Formula & Space group & System & Functional & Remark & Result \\
\hline
interstitial oxygen in amorphous gallium zinc oxide (Ga:Zn = 5:1) & - & at a site where it rests at charge 0 as a peroxide ion, with O bonded to Ga at 1.89 Å, and O bonded to Ga at 1.93 Å, Ga at 1.96 Å & HSE06 (relaxed in HSE06) & a learned potential made the glass; not checked against measurements, and a related check on crystals missed; one site in one model; a lower form of another sort isn't counted & (-/0) thermodynamic transition level below the conduction band edge 0.86 eV; (2-/-) thermodynamic transition level below the conduction band edge 2.10 eV; (-/0) thermodynamic transition level above the valence band edge 2.48 eV; (2-/-) thermodynamic transition level above the valence band edge 1.24 eV \\
interstitial oxygen in amorphous indium zinc oxide (In:Zn = 5:1) & - & at a site where it rests at charge 0 as a peroxide ion, with O bonded to Zn at 2.02 Å, Zn at 2.04 Å, In at 2.26 Å, and O bonded to In at 2.14 Å, In at 2.15 Å & HISS & a learned potential made the glass; not checked against measurements, and a related check on crystals missed; a single hole may be bound too weakly; one site in one model; includes a lasting rearrangement of the glass & (-/0) thermodynamic transition level below the conduction band edge 1.44 eV; (2-/-) thermodynamic transition level below the conduction band edge 0.88 eV; (-/0) thermodynamic transition level above the valence band edge 1.37 eV; (2-/-) thermodynamic transition level above the valence band edge 1.93 eV \\
Hf-for-N substitution in a suspended h-BN monolayer & - & - & rev-vdW-DF2 & the conduction band edge is a weakly bound state; its spin or shape changed in this method; such values missed their lab check & (+/2+) thermodynamic transition level below the conduction band edge 6.10 eV \\
chlorine substituting for oxygen in amorphous gallium zinc oxide with Ga:Zn = 1:5 & - & at an O site originally bonded to Ga at 1.80 Å, Ga at 1.82 Å, Zn at 1.96 Å & DD-PBE0 & a learned potential made the glass; not checked against measurements; one site in one model; one of its charges may have a lower form; the ion has left its site, so it's more like an interstitial near a neutral vacancy; includes a lasting rearrangement of the glass & (-/+) thermodynamic transition level below the conduction band edge -0.03 eV \\
F on O's site in amorphous InGaZnO4 of low density (4.75 g/cm³) & - & at an O site originally bonded to Ga at 1.88 Å, In at 2.10 Å, In at 2.22 Å, Zn at 2.47 Å & DD-PBE0 & a learned potential made the glass; not checked against measurements; one site in one model; may include the glass's own relaxation; includes a lasting rearrangement of the glass; a lower form of another sort isn't counted & (-/+) thermodynamic transition level below the conduction band edge 0.57 eV \\
H_i defect in amorphous In-Hf-Zn oxide, cation ratio In:Hf:Zn = 3:1:2 & - & 145-atom sample no. 1 & HSE06 (relaxed in HSE06) & a learned potential made the glass; not checked against measurements; the RPA puts such levels lower in energy & thermodynamic transition level (+1/-1) below E$_{C}$ (most favorable site per charge state, only hydride configurations at q = -1) -0.42 eV; E$_{C}$ − ε(+1/-1) with each charge state at its lowest-energy site -0.03 eV \\
O_i defect in amorphous In-Ga-Zn oxide, cation ratio In:Ga:Zn = 2:1:2 & - & at a site where it rests at charge 0 as a peroxide ion, with O bonded to Ga at 1.93 Å, In at 2.32 Å, In at 2.50 Å, and O bonded to Ga at 1.99 Å, Zn at 2.05 Å & HISS & a learned potential made the glass; not checked against measurements, and a related check on crystals missed; a single hole may be bound too weakly; one site in one model; includes a lasting rearrangement of the glass & (-/0) thermodynamic transition level below the conduction band edge 0.46 eV \\
nitrogen substituting for oxygen in amorphous indium zinc oxide with In:Zn = 1:2 & - & at an O site originally bonded to Zn at 2.00 Å, In at 2.08 Å, Zn at 2.09 Å, In at 2.09 Å & HSE & a learned potential made the glass; not checked against measurements, and a related check on crystals missed; the RPA puts such levels lower in energy; one site in one model; may include the glass's own relaxation; a lower form of another sort isn't counted & (-/+) thermodynamic transition level below the conduction band edge 0.14 eV \\
2H-MoS$_{2}$ & P6$_{3}$/mmc & interstitial As & HSE & a lower state may be missing; this method missed its lab check & (-/+) thermodynamic transition level below the conduction band edge 0.83 eV \\
interstitial H in amorphous In-Ga-Sn oxide (In:Ga:Sn = 1:1:1) & - & mean over sites & r²SCAN & a learned potential made the glass; not checked against measurements; the RPA puts such levels lower in energy; some of its traps are shallow in r2SCAN, and may ionise in a larger cell & (-/+) thermodynamic transition level below the conduction band edge -0.81 eV; depth of the ε(+1/-1) transition level below the CBM, after any downhill hop at each charge -0.82 eV \\
O-site Cl dopant in amorphous InGaZnO (In/Ga/Zn = 2/1/1) & - & at an O site originally bonded to Ga at 1.83 Å, Ga at 1.84 Å, Zn at 2.03 Å & HISS & a learned potential made the glass; not checked against measurements; one site in one model; one of its charges may have a lower form & (-/+) thermodynamic transition level below the conduction band edge -0.67 eV \\
interstitial H in amorphous In-Si-Zn oxide (In:Si:Zn = 3:1:2) & - & 145-atom sample no. 5 & HISS & a learned potential made the glass; not checked against measurements & thermodynamic transition level (+1/-1) below E$_{C}$ (most favorable site per charge state, only hydride configurations at q = -1) -0.43 eV; E$_{C}$ − ε(+1/-1) with each charge state at its lowest-energy site -0.06 eV \\
F on O's site in amorphous In-Ga-Zn oxide (In:Ga:Zn = 1:4:1) & - & at an O site originally bonded to Ga at 1.82 Å, Ga at 2.03 Å, Ga at 2.18 Å, In at 2.34 Å & r²SCAN & a learned potential made the glass; not checked against measurements; one site in one model & (-/+) thermodynamic transition level below the conduction band edge -0.41 eV \\
O interstitial in amorphous In$_{2}$O$_{3}$ & - & at a site where it rests at charge 0 as a peroxide ion, with O bonded to In at 2.15 Å, In at 2.40 Å, and O bonded to In at 2.20 Å, In at 2.23 Å, In at 2.26 Å & HSE06 (relaxed in HSE06) & a learned potential made the glass; not checked against measurements, and a related check on crystals missed; the RPA puts such levels lower in energy; one site in one model & (2-/0) thermodynamic transition level below the conduction band edge 0.56 eV \\
interstitial hydrogen in amorphous indium scandium oxide (In:Sc = 5:1) & - & mean over sites & HSE06 (relaxed in HSE06) & a learned potential made the glass; not checked against measurements; the RPA puts such levels lower in energy & charge transition level ε(+1/-1) below the CBM with the -1 state restricted to the hydride -0.97 eV \\
interstitial O$_{2}$ in a-InGaZnO with In:Ga:Zn = 1:1:2 & - & at a site beside a void where it rests at charge 0 as a triplet O2 molecule, with O bonded to Zn at 2.38 Å, Zn at 2.41 Å, and O bonded to no metal & HISS & a learned potential made the glass; not checked against measurements, and a related check on crystals missed; one site in one model & (2-/0) thermodynamic transition level below the conduction band edge 1.14 eV; (-/0) thermodynamic transition level below the conduction band edge 1.14 eV; (2-/-) thermodynamic transition level below the conduction band edge 1.14 eV \\